Computed values

cubic GaAs, P_Ga, charge +1, spin 1/2, about C3v symmetry, nucleus: As with 4 Ga at 2.45 Å, 7.99 Å from the atom with the most spin, mean of 6 alike
functional: r2SCAN on HSE06 geometries
remark: rough, as it's sensitive to the k-mesh; the isotropic part lacks core polarization; in a test radical the isotropic part was over 25% off the all-electron value
isotropic ⁷⁵As hyperfine coupling a: 21.0 MHz
axial ⁷⁵As hyperfine coupling b (A∥ = a + 2b): 0.54 MHz